First-principles data

crystal & space group & functional & electronic specific heat coefficient γ [mJ/(mol K²)] \\
\hline
AcPtSn & P-62m, hexagonal & PBEsol with the coupling to phonons & 2.40 \\